Compound & Space group & Case & Functional & Remark & Computed smallest direct gap [eV] \\
\hline
Si2H8N2 & P21/c & - & HSE06+D3 & - & 4.072 \\
C₁₄H₂₄Si₂ & C2/m, no. 12 & under 1 GPa & r2SCAN+rVV10 & - & 4.793 \\
PbBeMgGeAs₄ & C2, no. 5 & same cell size and shape as MgBeSnPbAs₄ & GW (G₀W₀@r2SCAN) & doubtful & 0.500 \\
C₁₇Fe₅NiO₁₆ & P1̄, no. 2 & - & HISS & - & 2.742 \\
MgCN₂ (magnesium cyanamide) & R3̄m, no. 166 & uniaxially strained by -3% along [0001], zero transverse strain & PBEsol & - & 4.415 \\
Sn₂SeTe & - & 2D form, under an in-plane biaxial strain of -1% & evGW0@r2SCAN & - & 1.573 \\
WV₂O₈ & Cmm2, no. 35 & (001)-plane biaxial strain: -0.5% & r2SCAN & - & 1.864 \\
BaCaSbH & P63mc & - & GW (G₀W₀@HSE06) & - & 2.794 \\